Simulation summary

Calculations on Ba$_{3}$SrRu$_{2}$O$_{9}$ in P$\bar{3}$m1 with r2SCAN yield a V/N of 14.7 Å3/atom. Calculations on Y3Sc in Pmm2 with r2SCAN yield an interband contribution to ε$_{2}$ at 3 eV of 9.6 and an interband contribution to ε$_{2}$ at 5 eV of 4.0. Calculations on Sr3PdAu3 in C2/m with r2SCAN yield a minimum Pd–Au interatomic distance of 2.70 Å, a nearest-neighbour Au–Au distance of 2.74 Å, a minimum Sr–Pd interatomic distance of 3.13 Å and a minimum Sr–Au interatomic distance of 3.21 Å. With HSE06, we obtain for K$_{3}$Mn$_{2}$SnBr$_{9}$ in P$\bar{3}$m1 a calculated direct gap E$_{g}$^dir of 3.45 eV and a calculated E$_{g}$ (with SOC) of 2.95 eV.